* V5Ru2 (space group C2/m), (100) surface, 9.3 Å film: r²SCAN+SOC WF 3.99 eV
* Be2La2O5 (space group No. 15), H_i^{0}, periodic cell with 36 atoms: HSE06 hybrid DFT displacement d_max of the most displaced host atom 0.252 Å
* Cl3Co, Vac_Co^{0} in a sheet, periodic cell with 32 atoms: mBEEF E_vac − E_CBM 7.57 eV
* Ca2LiO6Ru (space group No. 14), Ru_Li^{0}, periodic cell with 40 atoms: DFT (PBEsol) (remark: doubtful) density of states within about 0.4 eV of the Fermi energy 0.413 states/eV per atom, spin polarization near E_F 50.60 %, total spin magnetic moment of the cell 4.992 μ_B, largest local magnetic moment (spin contribution) 1.218 μ_B
* Au2K2Te4Zr (space group No. 21): SevenNet-l3i5 (machine-learned potential) atomic volume 34.7 Å3/atom
* InTi8 (space group No. 139): r2SCAN meta-GGA density of states within about 0.2 eV of the Fermi energy 1.063 states/eV per atom
* As4Si2Sr3 (space group No. 15), (001) surface plane, film thickness 9.3 Å: DFT (PBEsol) surface energy 0.47 J m⁻²
* Ba2HfO4 (space group No. 139), (001) surface plane, film thickness 6.7 Å: r²SCAN+D3(BJ) ionization potential (IP) 3.77 eV
* ordered Hf1.5Zr0.5O (space group No. 12): MACE-MPA-0 (machine-learned potential) atomic volume 15.5 Å3/atom
* In4LaScY2 (space group No. 166), Vac_Sc^{0}, pure-element reservoirs, 32-atom supercell: DFT (PBEsol) defect formation enthalpy ΔH_f 1.41 eV
* Fe3Ni3Pd2Pt2 (space group No. 99), Ag_Pt (next to 8 Ni and 4 Pt), dopant: Ag, 12.5%: DFT (PBEsol) density of states within about 0.4 eV of the Fermi energy 1.043 states/eV per atom, spin polarization near E_F -46.10 %, total spin magnetic moment of the cell 46.14 μ_B, largest local magnetic moment (spin contribution) 2.972 μ_B
* Pt3Ti5 (space group No. 193): DFT-LDA density of states within about 0.4 eV of the Fermi energy 1.219 states/eV per atom
* AlCu2, film with its surfaces parallel to the (001) planes, ca. 11 Å thick: DFT (PBEsol) lattice parameter a 3.643 Å, lattice parameter b 3.643 Å, average nearest-neighbor distance ⟨d_NN⟩ 2.544 Å, vertical distance between the top and bottom atoms 9.209 Å
* Ca2O4Zr (space group No. 55), (010) surface plane, film thickness 19.6 Å: HSEsol calculated VBM–CBM gap 4.73 eV
* AgCa4Pd (space group No. 124): r²SCAN+rVV10 (remark: doubtful: it includes the strain energy of another functional's geometry) ΔE_f -0.34 eV per atom
* Ca2CuO3 (space group Immm), Bi substituting for Ca, 1 in 10: r2SCAN meta-GGA lattice parameter a 3.259 Å, lattice parameter b 3.794 Å, unit-cell parameter c 12.24 Å, average of the 7 shortest interatomic distances from the doping site 2.466 Å, relative change in volume per atom 1.806 %